Calculated properties

When a freestanding HfO<sub>2</sub> membrane with (011) faces and 4 cation layers, derived from the polar oIII polymorph (Pca2_1) (polar axis: c, adsorbates: none) is calculated with HSE06 on r²SCAN+rVV10 geometries (remark: not checked against measurements; it may have no barrier to the lower form; only metastable; the k-mesh can miss a band edge), the ionisation energy (polarization's positive face) is 6.41 eV, the ionisation energy (polarization's negative face) is 7.13 eV, the electron affinity (polarization's positive face) is 1.56 eV, the electron affinity (polarization's negative face) is 2.28 eV and the calculated band gap (counting any surface states) is 4.8 eV.

We ran one-shot HSE06 on r²SCAN+rVV10 orbitals and geometries on an unsupported 5-cation-layer Hf<sub>0.5</sub>Zr<sub>0.5</sub>O<sub>2</sub> (111) slab cleaved from the monoclinic P21/c phase (layered Hf/Zr ordering, 3 adsorbed HCl per face, 49 Å² surface cell) (remark: not checked against measurements; sensitive to the arrangement of H; the k-mesh can miss a band edge) and found that its ionisation energy (face with the higher vacuum level) is 8.69 eV, its ionisation energy (face with the lower vacuum level) is 7.84 eV, its electron affinity (face with the higher vacuum level) is 4.19 eV, its electron affinity (face with the lower vacuum level) is 3.34 eV and its calculated band gap (counting any surface states) is 4.5 eV.

We ran r²SCAN+rVV10 on a free-standing (-111) film of 10 cation layers cut from monoclinic (P21/c) ZrO2 (bare) (remark: the same calculation in HSE06 missed its lab check; the k-mesh can miss a band edge) and found that its ionisation energy (from the bulk band edge, mean of both faces) is 7.17 eV.